| Crystal | Symmetry | Functional | Remark | Result |
|---|---|---|---|---|
| rutile osmium dioxide | - | r2SCAN meta-GGA | - | width of the transparency window above the lowest plasmon 0.77 eV; width of the spectral range with hyperbolic behavior 0.00 eV; C*ab 73; CIELAB lightness 86; a* -12; b* value 72 |
| tetragonal NbO6ScTi | P42nm, No. 102 | r2SCAN meta-GGA | without LO-TO splitting | maximum zone-center phonon frequency (no LO-TO splitting) 825 cm-1 |
| trigonal InPoTl | P3m1, No. 156 | r2SCAN+rVV10 | - | formation energy from the elements -0.18 eV per atom |
| Ga2B3N3Te2 | P3 | HSE06 with spin-orbit coupling | - | single-axis share of the spin texture at the conduction band minimum in HSE06 50 %; HSE06 spin-splitting energy ΔE at the CBM 15 meV; Eg (HSE06+SOC) 1.05 eV; valence-band-edge spin splitting calculated with HSE06 105 meV; HSE06 conduction-band-edge Rashba constant 0.64 eV Å; Rashba parameter at the valence band maximum (HSE06) 0.04 eV Å |